Simulation summary

At the r²SCAN level, orthorhombic LaInO3 [Pnma] shows a formation energy of -2.80 eV/atom. According to RPBE, N9ScTi8 [I4/mmm, no. 139] (slab: large) has an adsorption energy of H by RPBE of 0.41 eV.